formula; case; theory; remark; result
amorphous Si3N4 with 4.3 NH2 and 4.3 NH per nm²; "reaction N-H* + HfCl4 → N-HfCl3* + HCl at a full inhibitor layer of butylamine (bound by BuNH2 → C4H11N*; 1.7 per nm²), less one molecule per cell,, 1.16 nm² cell"; rev-vdW-DF2//r2SCAN+rVV10; "not checked against measurements; its edge-sharing tetrahedra may be unusually reactive; one patch of a glass that a learned potential made; the slab has a lower form"; energy of the separated products relative to the separated reactants -0.75 eV
the reaction Ru(CH3C(CH2)CC(CH2)CH3)(EtCp)* → Ru(EtCp)* + CH3C(CH2)CC(CH2)CH3* on Ru(10-11); -; optB88-vdW//rev-vdW-DF2; this method puts whole depositions too far uphill; reaction energy with each species adsorbed separately -0.84 eV
reaction Mo((CH3)3CN)2(N(CH3)2)2* → Mo((CH3)3CN)2(N(CH3)2)* + N(CH3)2* on Mo(111); -; rev-vdW-DF2; this method puts whole depositions too far uphill; reaction energy with each species adsorbed separately -1.78 eV
*CH₃CHCHC → *CH₃CCHC + *H on theta-CuAl₂(001) (Al-terminated); -; rev-vdW-DF2; "not checked against measurements; the surface itself rearranges"; reaction energy with each species adsorbed separately 0.50 eV
Pt (111), bare; "reaction MoCl5 → MoCl4* + Cl* at a full inhibitor layer of acetic acid (bound by AcOH → C2H3O2* + ½ H2; 7.2 per nm²), 1.67 nm² cell"; r2SCAN+rVV10; "not checked against measurements; a surface atom is drawn up, over an unknown barrier; includes a rearrangement of the surface; the inhibitors move aside, over an unknown barrier"; energy of the adsorbed products relative to the separated reactants -0.24 eV
otherwise clean 1 ML Ge/Si(001)-(2×1); "reaction Ge2H5* → GeH2* + GeH3* (decomposition of an adsorbed fragment; the group's GeH3 moves to a surface Ge atom that is three or more bonds from its site, and its Ge atom bonds to a surface Ge atom that is bonded to its site) at the two atoms of one dimer (Ge-Ge2H5 and Ge-H), 2.36 nm² cell"; r2SCAN+rVV10; not checked against measurements; reaction energy to the product, at the best site found -0.46 eV
methylated amorphous SiO2 (a model of SiOCH), with 2.8 Si-CH3 and 1.4 OH per nm²; reaction OH* + ethanedithiol → C2H5S2* + H2O (ethanedithiol = 1,2-ethanedithiol), 1.45 nm² cell; optB88-vdW//r2SCAN+rVV10; "not checked against measurements; one patch of a glass that a learned potential made; the slab may have a lower form"; "energy of the adsorbed products relative to the separated reactants -0.16 eV; energy of the separated products relative to the separated reactants 0.10 eV; E_des of the gaseous product 0.26 eV"
the reaction CH2C* → CHC* + H* on Si-terminated MnP-type RhSi(011) (axes b < a < c); -; rev-vdW-DF2; not checked against measurements; reaction energy with each species adsorbed separately 0.24 eV
reaction W((CH3)3CN)2(N(CH3)2)2* → W(CH3C(CH2)(CH3)N)((CH3)3CN)(N(CH3)2)2* + H* on Si-terminated tetragonal WSi2(112); -; optB88-vdW//rev-vdW-DF2; this method puts whole depositions too far uphill; reaction energy with each species adsorbed separately -0.92 eV
SiBrI(a) → SiI(a) + Br(a) on the Si-terminated (112) face of the tetragonal polymorph of MoSi₂; -; r2SCAN+rVV10//rev-vdW-DF2; "not checked against measurements; the surface itself rearranges"; reaction energy with each species adsorbed separately -0.37 eV
CCHCHCHC(a) → CHCHC(a) + CHC(a) at the Si-terminated NiSi₂(111) surface; -; optB88-vdW//rev-vdW-DF2; "not checked against measurements; the surface itself rearranges"; reaction energy with each species adsorbed separately 0.44 eV
the reaction MoO(NH)Cl3* → MoO(HCl)NCl2* on Mo/N-terminated β-Mo2N(001); -; RPBE//rev-vdW-DF2; this method puts whole depositions too far uphill; reaction energy with each species adsorbed separately 1.32 eV
reaction SiH4* → SiH3* + H* on Ni/Si-terminated NiSi(111) precovered with 1.3 (Cp) per nm²; 1.54 nm² cell; rev-vdW-DF2; "not checked against measurements; an adsorbed state may be short-lived"; reaction energy with each species adsorbed separately -1.28 eV
Co(0001) precovered with one monolayer of H in threefold fcc hollows; reaction H2 → H* + H*, 0.84 nm² cell; rev-vdW-DF2//r2SCAN+rVV10; not checked against measurements; energy of the adsorbed products relative to the separated reactants 1.27 eV
H-covered Ge(111) with one adatom bound to each topmost Ge; etch step F2(g) → F (on the site's neighbour Ge and a further Ge) + F (on the site's own Ge), with the surface's Ge-Ge parted (the first reaction of F2 near the Ge-Ge back bond of (*Ge)3GeF), 1.25 nm² cell; HSE06-D3(BJ)//r2SCAN+rVV10; not checked against measurements; energy of the product state with respect to the non-interacting reactants -4.30 eV
amorphous WO₃ slab with a surface OH density of 4.1 per nm², modeling the native oxide on tungsten; "reaction [C4H9S]* + MoO2Cl2 → Cl* + [C4H9S]MoO2Cl at a full inhibitor layer of butanethiol (bound by BuSH + OH* → C4H9S* + H2O; 4.1 per nm²), less one molecule per cell,, 1.46 nm² cell"; r2SCAN+rVV10; "not checked against measurements; in the adsorbed product the ligand only bridges to the surface; one patch of a glass that a learned potential made; other bonds change too"; energy of the adsorbed products relative to the separated reactants -0.18 eV